Relaxed structures from a DFT study of Be on In's site at the perfect screw dislocation in InP (F-43m)

They can include metastable forms and reference structures, such as a clean host or a free molecule. Learned potentials proposed many of the starting structures, and made any amorphous part.

The defect in the dipole's cell (BeIn287P288, charge -1), relaxed in r2SCAN:
576
Lattice="22.1075 -20.4519 2.0873 21.4886 20.4519 -2.0897 0 0 16.707" pbc="T T T"
In 31.318 10.631 -1.017
P 14.399 9.721 -0.796
P 28.896 9.831 -0.791
In 14.394 7.165 -0.704
P 26.502 6.376 -0.588
P 21.651 9.801 -0.567
In 16.807 10.59 -0.635
In 24.064 10.665 -0.609
P 16.804 13.146 -0.602
In 26.462 14.103 -0.635
P 19.255 6.373 -0.542
In 21.666 7.241 -0.518
P 24.053 13.227 -0.537
In 19.208 14.021 -0.508
In 19.292 3.819 -0.381
In 26.55 3.8 -0.377
P 19.185 16.575 -0.344
In 21.583 17.458 -0.322
In 24.264 0.441 0.004
In 42.366 0.416 0.03
P 21.494 20.005 -0.022
In 6.022 0.498 0.107
P 28.777 -0.288 0.157
In 31.191 0.54 0.212
P 26.753 -3.788 0.399
In 14.704 -3.075 0.411
P 5.918 3.038 0.415
In 29.131 -2.808 0.511
In 37.399 3.746 0.454
P 35.001 2.828 0.642
P 12.351 -4.05 0.738
In 8.327 3.852 0.677
In 12.285 -6.569 0.82
P 8.329 6.419 0.78
P 31.623 -7.201 0.855
In 32.527 7.194 0.928
P 10.747 9.785 1.015
P 32.542 9.766 1.033
In 10.746 7.22 1.128
P 9.838 -7.258 1.186
In 34.02 -6.359 1.235
In 13.171 10.592 1.249
P 33.979 -3.769 1.341
In 30.03 3.882 1.342
P 30.095 6.434 1.257
In 27.694 10.69 1.328
P 13.234 2.891 1.378
P 15.618 6.337 1.42
P 27.697 13.257 1.416
P 11.155 -0.614 1.52
In 18.03 7.2 1.53
In 25.296 7.258 1.491
P 18.021 9.759 1.469
P 25.283 9.823 1.466
In 20.431 10.628 1.523
In 15.578 14.003 1.47
P 4.944 -3.788 1.646
In 36.418 -3.029 1.64
In 7.342 -2.879 1.565
P 27.735 2.736 1.64
In 15.634 3.778 1.582
P 22.88 6.4 1.573
P 20.418 13.186 1.579
In 22.826 14.056 1.571
P 20.503 2.964 1.736
In 22.912 3.839 1.728
P 22.791 16.612 1.748
Be 27.702 0.455 1.93
P 36.232 -0.484 1.983
In 13.466 0.382 2.002
P 18.218 -0.465 2.11
P 25.629 -0.295 2.054
In 20.619 0.417 2.057
In 38.672 0.384 2.094
In 2.382 0.456 2.084
P 7.238 -0.356 2.173
P 20.804 -17.487 2.407
In 23.205 -16.598 2.413
P 23.149 -3.793 2.38
In 18.291 -3.014 2.381
In 25.547 -2.833 2.419
P 15.889 -3.895 2.524
P 38.642 2.923 2.507
In 4.717 3.88 2.521
P 23.181 -14.043 2.564
In 18.326 -13.257 2.607
In 25.588 -13.169 2.642
In 20.741 -9.809 2.611
P 20.746 -7.248 2.554
In 23.155 -6.349 2.559
P 15.916 -14.138 2.715
P 18.332 -10.695 2.668
P 25.59 -10.609 2.667
P 28.004 -7.169 2.714
In 15.893 -6.452 2.664
P 30.454 -3.733 2.686
In 11.04 -3.022 2.697
In 27.997 -9.725 2.809
P 9.554 3.126 2.837
In 33.757 3.758 2.836
In 13.475 -9.871 2.888
P 13.488 -7.312 2.922
In 30.42 -6.299 2.901
P 33.777 6.331 2.959
In 9.488 0.589 3.088
In 31.17 0.569 3.154
In 31.327 10.657 3.156
P 35.281 -7.304 3.299
In 8.628 -6.338 3.318
P 11.984 6.351 3.269
P 31.334 3.107 3.388
In 11.991 3.778 3.39
In 28.9 7.271 3.38
P 14.381 9.763 3.385
P 28.907 9.836 3.392
P 8.665 -3.761 3.516
In 32.811 -2.997 3.53
In 14.396 7.199 3.475
In 16.798 10.605 3.541
In 26.46 14.092 3.534
In 26.561 3.796 3.64
P 19.247 6.355 3.635
P 26.509 6.377 3.558
P 21.648 9.79 3.609
In 24.061 10.654 3.566
P 16.788 13.165 3.573
P 24.052 13.216 3.637
P 37.674 -3.894 3.699
P 16.859 2.919 3.718
In 21.658 7.229 3.653
In 19.197 14.032 3.671
In 3.703 -2.952 3.78
In 40.073 -3.018 3.839
P 28.839 -0.307 3.812
P 24.129 3.001 3.827
In 19.272 3.796 3.795
P 19.164 16.589 3.838
In 21.566 17.469 3.861
P 39.99 -0.468 4.113
P 21.869 -0.43 4.139
In 16.91 0.381 4.133
In 24.276 0.447 4.065
P 14.467 -0.487 4.248
P 3.534 -0.417 4.164
In 35.211 0.378 4.227
In 42.382 0.419 4.165
In 5.907 0.456 4.249
P 21.458 20.017 4.166
In 21.916 -2.974 4.443
P 24.425 -17.45 4.482
In 19.563 -16.651 4.517
P 19.514 -3.866 4.475
In 19.528 -6.419 4.638
P 26.735 -3.768 4.557
In 14.639 -3.033 4.585
In 29.1 -2.78 4.582
P 5.943 3.02 4.594
In 37.413 3.774 4.649
P 19.55 -14.091 4.679
P 26.802 -14.017 4.736
In 21.957 -13.208 4.657
P 21.956 -10.648 4.701
In 24.366 -9.767 4.74
P 17.122 -7.3 4.735
P 24.364 -7.209 4.667
P 32.892 -0.595 4.716
In 14.701 -13.287 4.839
In 17.118 -9.857 4.769
In 26.772 -6.318 4.764
In 29.209 -13.162 4.922
P 14.714 -10.731 4.93
P 29.207 -10.608 4.914
P 12.197 -3.78 4.887
P 35.017 2.89 4.85
In 8.326 3.967 4.899
P 31.631 -7.238 5.031
In 12.231 -6.376 4.988
P 8.315 6.5 4.971
In 31.627 -9.794 5.149
In 32.54 7.207 5.093
P 10.749 9.798 5.196
P 32.548 9.776 5.202
In 10.754 7.235 5.305
P 9.834 -7.223 5.366
In 34.077 -6.553 5.4
P 30.126 6.413 5.442
P 34.135 -4.036 5.482
In 30.12 3.842 5.545
In 13.171 10.6 5.466
In 27.682 10.69 5.497
P 13.216 2.83 5.59
P 15.61 6.315 5.59
In 25.296 7.235 5.649
P 18.018 9.754 5.637
P 25.281 9.804 5.636
P 27.678 13.248 5.596
In 7.366 -2.925 5.715
P 22.877 6.398 5.747
In 18.023 7.192 5.704
In 20.43 10.627 5.695
P 20.422 13.188 5.748
In 15.577 13.993 5.667
In 22.832 14.062 5.742
P 4.953 -3.804 5.815
In 36.485 -3.073 5.813
P 27.717 3.029 5.804
In 15.62 3.749 5.767
P 20.507 2.965 5.906
In 22.914 3.84 5.892
P 22.805 16.62 5.914
In 27.841 0.48 6.019
In 9.463 0.552 6.042
P 18.223 -0.475 6.198
P 36.547 -0.532 6.175
P 25.428 -0.389 6.227
In 20.618 0.416 6.176
P 7.123 -0.416 6.3
In 38.881 0.398 6.269
In 2.365 0.455 6.296
In 13.363 0.346 6.433
In 18.28 -3.02 6.535
P 20.801 -17.488 6.575
In 23.201 -16.604 6.582
P 23.122 -3.821 6.568
In 25.527 -2.921 6.613
P 23.182 -14.047 6.736
P 20.737 -7.256 6.738
In 23.146 -6.373 6.741
P 15.88 -3.906 6.654
P 38.68 2.926 6.679
In 4.712 3.879 6.671
In 18.331 -13.249 6.786
In 25.588 -13.169 6.818
P 25.583 -10.613 6.84
In 20.74 -9.813 6.792
In 15.894 -6.462 6.821
P 30.395 -3.762 6.802
P 15.923 -14.117 6.905
P 18.331 -10.689 6.851
P 27.988 -7.192 6.88
In 13.479 -9.867 7.022
In 27.996 -9.749 6.979
P 13.48 -7.308 7.017
P 32.936 -0.613 6.982
P 9.544 2.989 6.967
In 33.731 3.776 7.04
In 30.396 -6.319 7.051
In 11.044 -3.129 7.129
P 33.765 6.346 7.14
In 31.321 10.639 7.333
In 32.819 -3.129 7.446
P 11.969 6.345 7.443
In 8.606 -6.358 7.509
In 11.943 3.778 7.544
In 28.896 7.289 7.533
P 35.271 -7.297 7.557
P 11.156 -0.612 7.611
P 31.338 2.988 7.616
P 14.398 9.722 7.559
P 28.897 9.843 7.56
P 8.615 -3.797 7.729
P 26.497 6.417 7.75
In 14.395 7.165 7.65
In 16.806 10.59 7.719
In 24.068 10.66 7.736
In 26.463 14.102 7.716
P 19.258 6.372 7.81
In 21.668 7.24 7.83
P 21.653 9.8 7.785
P 16.802 13.147 7.753
P 24.054 13.223 7.813
In 19.207 14.021 7.846
P 37.665 -3.905 7.922
In 3.719 -2.939 7.948
P 16.892 2.933 7.899
In 26.522 3.856 7.902
In 40.06 -3.023 8.037
P 24.112 3.001 8.007
In 19.293 3.818 7.969
P 19.184 16.575 8.011
In 21.583 17.458 8.032
In 35.138 0.341 8.149
P 28.905 -0.403 8.246
P 3.62 -0.399 8.34
P 21.783 -0.433 8.321
In 17.119 0.404 8.299
In 24.183 0.451 8.272
P 21.491 20.005 8.333
P 14.782 -0.531 8.396
P 39.983 -0.479 8.373
In 42.367 0.416 8.382
In 6.021 0.498 8.461
In 31.244 0.55 8.547
P 19.482 -3.863 8.649
In 21.887 -2.979 8.621
P 24.416 -17.447 8.659
In 19.586 -16.634 8.696
P 26.753 -3.793 8.75
In 21.966 -13.207 8.832
P 24.363 -7.22 8.847
In 19.51 -6.418 8.815
In 14.705 -3.073 8.762
In 29.165 -2.904 8.833
P 5.917 3.038 8.768
In 37.405 3.746 8.807
P 19.561 -14.082 8.854
P 26.804 -14.014 8.913
P 21.96 -10.651 8.878
In 17.105 -9.851 8.949
In 24.369 -9.775 8.92
P 17.101 -7.29 8.915
In 26.772 -6.343 8.943
In 14.692 -13.263 9.02
P 35.007 2.826 8.992
In 8.326 3.854 9.03
In 29.206 -13.138 9.131
P 14.689 -10.696 9.107
P 29.212 -10.584 9.102
P 12.352 -4.046 9.09
P 8.328 6.421 9.134
P 31.622 -7.2 9.201
In 12.287 -6.565 9.172
In 31.636 -9.768 9.328
In 32.551 7.224 9.28
P 10.743 9.79 9.371
P 32.552 9.789 9.387
P 9.84 -7.251 9.538
In 10.745 7.224 9.483
In 34.022 -6.365 9.588
P 30.114 6.495 9.611
In 13.17 10.592 9.604
P 33.984 -3.774 9.689
P 13.236 2.891 9.733
In 30.124 3.96 9.686
In 27.696 10.695 9.681
P 15.621 6.337 9.774
In 25.29 7.269 9.844
P 18.022 9.757 9.822
P 25.283 9.831 9.819
P 27.698 13.261 9.77
In 15.576 14.002 9.825
In 7.343 -2.879 9.918
P 11.159 -0.612 9.874
In 15.637 3.777 9.937
P 22.88 6.401 9.928
In 18.033 7.198 9.884
In 20.433 10.627 9.876
P 20.419 13.185 9.932
In 22.828 14.052 9.923
P 4.944 -3.788 9.998
In 36.422 -3.032 9.992
P 27.743 3.015 9.991
P 20.502 2.965 10.091
In 22.907 3.843 10.085
P 22.792 16.609 10.101
P 36.245 -0.486 10.337
In 27.712 0.45 10.331
P 25.337 -0.415 10.413
In 13.472 0.382 10.355
In 20.607 0.42 10.412
In 38.682 0.384 10.447
In 2.38 0.455 10.438
P 18.211 -0.466 10.462
P 7.239 -0.356 10.525
P 23.103 -3.835 10.736
In 18.289 -3.015 10.734
P 20.804 -17.487 10.76
In 23.204 -16.598 10.766
In 25.508 -2.948 10.79
P 23.18 -14.043 10.917
P 20.728 -7.266 10.908
In 23.135 -6.386 10.914
P 15.888 -3.893 10.877
P 38.645 2.923 10.862
In 4.717 3.88 10.875
In 18.325 -13.262 10.96
In 25.588 -13.171 10.995
P 18.326 -10.701 11.021
P 25.588 -10.611 11.021
In 20.735 -9.823 10.965
In 15.896 -6.448 11.017
P 30.453 -3.743 11.049
P 15.916 -14.139 11.068
P 28.001 -7.173 11.068
In 11.042 -3.02 11.051
In 13.485 -9.859 11.241
In 27.996 -9.73 11.162
P 9.555 3.126 11.19
In 33.778 3.764 11.193
P 13.491 -7.303 11.276
In 30.421 -6.313 11.253
P 33.781 6.336 11.312
In 9.489 0.589 11.44
In 31.265 0.585 11.497
In 31.33 10.664 11.513
P 11.984 6.352 11.622
P 35.278 -7.304 11.656
In 8.629 -6.335 11.672
P 31.346 3.121 11.749
In 11.991 3.779 11.744
In 28.905 7.285 11.747
P 14.382 9.763 11.739
P 28.908 9.848 11.749
In 14.396 7.199 11.829
P 8.667 -3.758 11.869
In 32.823 -3.014 11.878
P 26.499 6.427 11.931
In 16.799 10.605 11.894
In 24.063 10.652 11.925
P 16.788 13.164 11.927
In 26.461 14.092 11.889
P 19.249 6.353 11.99
In 21.659 7.229 12.011
P 21.65 9.789 11.963
P 24.054 13.214 11.992
In 19.197 14.031 12.024
P 37.672 -3.895 12.055
In 3.703 -2.954 12.134
P 16.862 2.918 12.074
In 26.528 3.866 12.074
In 40.071 -3.019 12.195
P 24.123 3 12.187
In 19.275 3.794 12.156
P 19.164 16.588 12.192
In 21.566 17.467 12.214
P 29.022 -0.337 12.443
P 39.987 -0.469 12.473
P 3.534 -0.418 12.518
P 21.819 -0.441 12.513
In 16.916 0.381 12.494
In 42.38 0.417 12.521
In 24.203 0.454 12.505
P 21.458 20.015 12.521
P 14.471 -0.486 12.604
In 35.242 0.379 12.586
In 5.907 0.456 12.601
P 24.424 -17.45 12.836
P 19.502 -3.872 12.831
In 21.903 -2.986 12.809
In 19.565 -16.651 12.871
P 26.74 -3.779 12.927
In 14.64 -3.032 12.94
P 5.943 3.019 12.948
P 19.55 -14.093 13.033
In 21.957 -13.211 13.012
P 24.359 -7.216 13.023
In 19.522 -6.425 12.995
In 29.137 -2.86 13.007
In 37.417 3.774 13.005
P 26.801 -14.017 13.09
P 21.954 -10.652 13.056
In 17.118 -9.859 13.124
In 24.365 -9.774 13.096
P 17.118 -7.302 13.09
In 26.768 -6.332 13.123
P 32.932 -0.614 13.06
In 14.707 -13.286 13.193
P 12.198 -3.777 13.242
P 35.021 2.888 13.209
In 29.209 -13.162 13.276
P 14.714 -10.73 13.284
P 29.206 -10.607 13.269
In 12.233 -6.373 13.343
In 8.326 3.967 13.252
P 8.315 6.5 13.325
P 31.622 -7.227 13.397
In 32.538 7.203 13.449
In 31.623 -9.787 13.506
P 10.748 9.799 13.55
P 32.547 9.772 13.556
P 9.835 -7.218 13.721
In 10.754 7.236 13.657
In 34.074 -6.556 13.758
P 34.131 -4.04 13.844
P 30.124 6.408 13.799
In 13.17 10.6 13.821
P 13.216 2.829 13.943
In 30.115 3.834 13.915
P 15.611 6.315 13.943
In 27.682 10.69 13.859
In 25.291 7.242 14.04
P 18.019 9.754 13.99
P 25.279 9.809 14.003
In 20.43 10.627 14.049
P 27.678 13.249 13.952
In 15.577 13.993 14.021
In 7.367 -2.925 14.069
In 15.62 3.748 14.122
P 22.875 6.397 14.107
In 18.023 7.191 14.058
P 20.423 13.187 14.101
In 22.833 14.061 14.095
P 4.953 -3.804 14.169
In 36.482 -3.075 14.17
P 27.713 3.021 14.179
P 20.51 2.962 14.267
In 22.917 3.841 14.267
P 22.806 16.62 14.267
In 9.463 0.552 14.394
P 36.543 -0.536 14.55
P 18.223 -0.475 14.566
P 25.429 -0.391 14.601
In 20.619 0.416 14.571
In 38.877 0.396 14.632
In 27.848 0.483 14.574
P 7.123 -0.417 14.653
In 2.365 0.454 14.65
In 13.363 0.345 14.788
P 20.801 -17.489 14.931
In 23.2 -16.605 14.937
P 23.118 -3.823 14.925
In 18.278 -3.02 14.896
P 15.879 -3.908 15.01
In 25.522 -2.924 14.981
P 38.68 2.926 15.036
In 4.712 3.879 15.025
P 23.181 -14.048 15.092
In 18.331 -13.249 15.141
In 20.739 -9.814 15.147
P 20.735 -7.257 15.093
In 23.143 -6.375 15.097
In 25.588 -13.17 15.174
P 18.331 -10.69 15.207
P 25.583 -10.614 15.197
P 27.984 -7.194 15.241
In 15.893 -6.463 15.177
P 30.383 -3.75 15.218
P 15.924 -14.118 15.261
In 27.995 -9.75 15.335
P 32.899 -0.599 15.327
P 9.543 2.988 15.32
In 13.478 -9.869 15.377
P 13.479 -7.309 15.372
In 30.388 -6.312 15.427
In 33.715 3.769 15.4
In 11.044 -3.13 15.484
P 33.761 6.338 15.494
In 32.822 -3.115 15.805
P 11.969 6.343 15.794
P 35.271 -7.297 15.913
In 8.606 -6.358 15.865
In 11.943 3.777 15.896
In 28.889 7.273 15.898
P 11.155 -0.613 15.965
P 31.326 2.977 15.977
P 8.615 -3.797 16.084
P 37.663 -3.906 16.277
In 3.719 -2.94 16.301
P 16.891 2.933 16.253
In 40.059 -3.024 16.392
P 24.12 2.989 16.366
In 35.105 0.343 16.509
P 39.982 -0.48 16.732
P 3.621 -0.399 16.693
P 21.834 -0.423 16.694
In 17.114 0.404 16.662
P 14.778 -0.533 16.753
P 24.416 -17.448 17.013
P 19.49 -3.859 17.005
In 21.895 -2.968 16.986
In 19.585 -16.634 17.051
P 19.561 -14.081 17.21
In 21.966 -13.205 17.187
P 21.96 -10.649 17.233
P 24.363 -7.217 17.201
In 19.514 -6.414 17.172
P 26.805 -14.015 17.267
In 17.104 -9.85 17.304
In 24.368 -9.771 17.276
P 17.104 -7.29 17.27
In 26.77 -6.331 17.301
In 14.687 -13.266 17.375
In 29.207 -13.139 17.486
P 14.687 -10.699 17.462
P 29.212 -10.585 17.457
In 31.637 -9.768 17.684
